Within PBEsol at r2SCAN's lattice, N<sub>Si</sub>–N<sub>Si</sub> in diamond cubic Si in Fd-3m (charge 0, D3d symmetry, local vibrational mode: the highest of 2, shared by the defect's N and N, 2-fold degenerate) is found to have a harmonic wavenumber for a supercell of 64 lattice sites with single-k-point sampling of 671 cm⁻¹. Within DFT-PBEsol, the band of the bend of OH bonded to Si (mixed with the Si-O stretch of OH bonded to Si; motion of the slab's own bonds; the 4th highest in wavenumber of 4 such; one mode per cell) at the reacting site before the step O-H* + SiMe2(NMe2)2 → O-SiMe(NMe2)2* + CH4 on amorphous SiO<sub>2</sub> with 4.1 OH/nm² (1.5 nm² supercell) (remark: such values missed their lab check in r2SCAN+rVV10; one small patch, and a learned potential made the glass; less sure, as it couples to atoms that were held) is found to have a harmonic normal-mode frequency of 814 cm⁻¹.